Simulation summary

Task: estimate the DFT-PBEsol result for alpha-RbN3 (I4/mcm, No. 140).
Answer: Voigt–Reuss–Hill shear modulus 10.56 GPa, polycrystalline Young's modulus (Hill) 26.97 GPa, second-order elastic constant C11 37.70 GPa, second-order elastic constant C12 14.76 GPa, second-order elastic constant C13 11.82 GPa and second-order elastic constant C33 30.57 GPa

Q: What does SCAN give for Ga2CaB2O7 (R-3c, No. 167) (remark: doubtful: it includes the strain energy of another functional's geometry)?
A: The formation energy is -2.58 eV atom⁻¹.

Q: What does DFT (LDA) give for a substitutional S impurity at the Se site (site 3 of 4) in AsSe2 (C2/m, No. 12) (1 in 24)?
A: The substitution energy is -0.13 eV.

Q: What does TM give for the TlYSSe (11-20) surface (P63mc, No. 186) (4.0 Å film)?
A: The VBM depth below vacuum is 5.47 eV.

Task: estimate the DFT-r2SCAN result for a neutral Ni vacancy defect in Ni2Nb3 (I4/mmm, No. 139) (25-atom cell).
Answer: average outward movement of the atoms coordinating the defect site 0.003 Å and largest host-atom relaxation distance 0.099 Å

Q: What does r²SCAN+SOC give for the Ga4Y (100) surface (Imma, No. 74) (8.8 Å film)?
A: The theoretical band-gap energy is 0.00 eV.

Task: estimate the DFT (LDA) result for a film with its surfaces parallel to the (010) planes of Ga3PtRu2 (about 13 Å thick ({110} on the underlying cubic axes), with Fe for the outermost Ru).
Answer: DOS spin polarization near EF -49.23 % and maximum site-projected spin moment 2.058 μ_B

Task: estimate the DFT-PBEsol result for KCsTeSe (P3m1, No. 156).
Answer: mean atomic volume 42.0 A^3/atom

Q: What does PBEsol+DMFT give for the In2NiDy (001) surface (Cmcm, No. 63) (3.7 Å film)?
A: The max. long-lived d moment (PM state) is 0.081 μ_B, the maximum instantaneous local moment of a d shell is 1.005 μ_B and the effective mass enhancement is 1.095.

Task: estimate the WC result for the La2MgO4 (110) surface (Cmce, No. 64) (5.0 Å film) (remark: doubtful: it includes the strain energy of another functional's geometry).
Answer: surface formation energy 1.24 J m-2

Q: What does SOGGA11 give for a neutral Rh vacancy (site 3 of 3) in RuRh2Ga3 (P-3m1) (36-atom cell)?
A: The DOS within ~0.4 eV of EF is 0.316 states/eV per atom.

Task: estimate the HSE12s+SOC result for the HgCu2SiS3Se (010) surface (Cm, No. 8) (3.9 Å film).
Answer: CBM depth below vacuum 4.18 eV